Computed values

DFT-r2SCAN gives CsSnIClBr in Pmmm (1:1 superlattice) a mean Cl–neighbor distance (2 nearest neighbors) of 2.778 Å.